Compound; Case; Functional; Remark; Result
clean anatase TiO2(101) surface; "F atom (bonded to C; one of 4 alike) of intact adsorbed hexafluorobutadiene, 0.86 nm⁻² coverage"; PBEsol ΔSCF on r2SCAN+rVV10 geometries; "its lab check passed, but had no case like this; at best metastable, as a reacted form is lower"; F 1s binding energy (referenced to the vacuum level of the adsorbate-free surface, calibrated to one measured line) 694.36 eV
bare (-111) surface of monoclinic HfO2; "F atom (bonded to Si; F-Si 1.58 Å) of intact adsorbed SiF4, 0.76 nm⁻² coverage"; HSE06 ΔSCF on r2SCAN+rVV10 geometries; "its lab check passed, but had no case like this; at best metastable, as a reacted form is lower"; F 1s binding energy (referenced to the vacuum level of the adsorbate-free surface, calibrated to one measured line) 691.55 eV
amorphous SiO2 with an orthorhombic Hf0.5Zr0.5O2(100) overlayer; "added F atom (bonded to 1 Hf at 1.93 Å; 0.6 Å into the amorphous SiO2 from the interface) at an O vacancy with added 2 F (charge +1; spin moment 1 μB; at the interface) in a stack"; HSE06 ΔSCF; "atoms' shifts narrowly missed their lab check; one small model of the interface; the alloy is an ordered stand-in; the mean of any spin-split line"; core-level F 1s binding energy (from the valence band maximum of orthorhombic Hf0.5Zr0.5O2, calibrated to one measured line) 680.43 eV
bare Cu(100); "F atom (in FN; bonded to N) of reacted NF3 (split into FN (on Cu) and 2 × F (on Cu)), coverage 0.99 per nm²"; r2SCAN ΔSCF on r2SCAN+rVV10 geometries; "its lab check passed, but had no case like this; other products may be lower"; F 1s core-level binding energy (CLBE, Fermi-level reference, aligned to one measured peak) 683.62 eV